DFT results

When Y₂Ag₂SeS₃ (#8) is calculated with r2SCAN meta-GGA, the mean Bader charge (Ag) is 0.33 e, the mean Bader charge (Y) is 2.03 e, the mean Bader charge (Se) is -1.11 e and the mean Bader charge (S) is -1.21 e. We ran r2SCAN meta-GGA on WCrB2 (I41md) and found that its shear modulus is 212 GPa, its Young's modulus is 509 GPa, its Poisson ratio is 0.20, its density is 11.3 g/cm³, its hydrostatic bulk modulus is 285 GPa and its universal anisotropy index is 0.14.